First-principles data

Formula & Case & Theory & Remark & O 1s binding energy shift in the initial-state approximation, relative to the O mean in the pristine film [eV] & O 1s binding energy shift in the initial-state approximation, relative to the same atom without the defect [eV] \\
\hline
a-InGaZnO₄ at a low density of 5.53 g/cm³ & O atom (bonded to 1 In and 3 Ga; 3.56 Å from the defect) at interstitial H (charge -1; as a hydroxyl; nearest metals Zn at 2.4 Å, In at 2.5 Å, In at 2.5 Å, In at 2.6 Å and Ga at 2.9 Å) & r²SCAN & not checked against measurements; a learned potential made the glass; it may ionize in a larger cell; metals trap two of the electrons, and in HSE06 such forms are almost never as stable as charge +1; without the cell's charged background, about 0.2 eV higher per unit of positive charge; with the core hole its sign may differ & 0.17 & -0.23 \\
a-InGaZnO (In:Ga:Zn = 1:2:1) & O atom (bonded to 3 Ga; 2.49 Å from the defect) at interstitial H (charge -1; as a hydroxyl; nearest metals Ga at 2.5 Å, Ga at 2.6 Å, Ga at 2.9 Å, Ga at 3.0 Å and Zn at 3.2 Å) & r²SCAN & not checked against measurements; a learned potential made the glass; metals trap two of the electrons, and in HSE06 such forms are almost never as stable as charge +1; without the cell's charged background, about 0.2 eV higher per unit of positive charge; with the core hole its sign may differ & 0.40 & -0.26 \\